Formula, Method, DOS near EF (about ±0.4 eV) [states/eV per atom]
gamma TiAl, vdW-DF-C09, 0.894